orthorhombic Ga₁₂Sn₅SiO₃₀ (101) (Amm2)
functional: r²SCAN
γ_surf: 1.03 J m⁻²

LiBaP (P63/mmc), (10-11) surface
functional: r²SCAN
remark: may be polar
γ_surf: 0.86 J m⁻²

Li2Ca2SiTe (Pmc21), (010) surface
functional: r²SCAN
γ_surf: 0.61 J m⁻²

cubic Hg (001) (Fm-3m)
functional: r2SCAN+rVV10
γ_surf: 0.40 J m⁻²

rhombohedral Bi₃ScS₆ (11-20) (R-3)
functional: r2SCAN+rVV10
γ_surf: 0.41 J m⁻²

CeTaC2 (Pnma), (103) surface
functional: r²SCAN
γ_surf: 2.00 J m⁻²

tetragonal Nb₄N₅ (130) (I4/m)
functional: r²SCAN
γ_surf: 1.40 J m⁻²

tetragonal Al₂SiSe (102) (I-42d)
functional: r²SCAN
γ_surf: 0.83 J m⁻²